Computed values

We ran MACE-MPA-0 (machine-learned potential) on titanium nickel silicide (TiNiSi) in No. 189 (remark: without LO-TO splitting) and found that its highest zone-center phonon is 375 cm-1.
When Hg2Ag3 in C2/m (on the lattice of Au2Ag3) is calculated with DFT-PBEsol, the density of states within about 0.2 eV of the Fermi level is 0.257 states/eV per atom.
When Zr₃NiCu₂Al₃ intermetallic in No. 189 is calculated with EAM (force field), the elastic constant C44 is 51.39 GPa, the Poisson's ratio (Hill average) is 0.380, the longitudinal speed of sound in a polycrystal is 5.158 km/s, the transverse speed of sound in a polycrystal is 2.272 km/s and the elastic Debye temperature is 300.2 K.
We ran SevenNet-0 (machine-learned potential) on zirconium aluminum carbide (ZrAlC₂) in No. 123 and found that its shear modulus (Hill average) is 108.5 GPa, its Young's modulus (Hill average) is 273.2 GPa, its elastic constant C11 is 335.1 GPa, its elastic constant C12 is 91.07 GPa, its elastic constant C13 is 124.4 GPa and its elastic constant C33 is 358.8 GPa.
When Ca₄MgZnP₂As₂ in No. 8 is calculated with r2SCAN+D3(BJ) (remark: doubtful: it includes the strain energy of another functional's geometry), the formation energy is -1.2 eV/atom.
We ran MS0 on Ga4GeSb2Te in I-42m and found that its volume is 28 Å³/atom.
We ran vdW-DF-cx on LaAu2Zn2 in I4/mmm and found that its density of states within about 0.2 eV of the Fermi level is 0.571 states/eV per atom, its shear modulus (Hill average) is 24.46 GPa, its Young's modulus (Hill average) is 67.54 GPa, its elastic constant C11 is 109.5 GPa, its elastic constant C12 is 77.81 GPa and its elastic constant C13 is 85.92 GPa.
When Ca₄GeAs in No. 123 is calculated with optB88-vdW, the formation energy is -0.9 eV/atom.
When Hf₃NbCN₂ in No. 107 is calculated with DFT (r2SCAN), the volume is 13 Å³/atom.
When Sb₂Te₅ in No. 43 is calculated with GW (G₀W₀@PBEsol), the computed band gap is 0.8 eV.
When scandium nickel boride (ScNi₃B₂) in No. 191 is calculated with MACE-MPA-0 (machine-learned potential), the highest zone-centre vibration of the computed cell is 667.3 cm⁻¹.
We ran DFT (r2SCAN) on Li2YScSeS3 in Pm (remark: doubtful) and found that its electron effective mass is 0.56 m_e.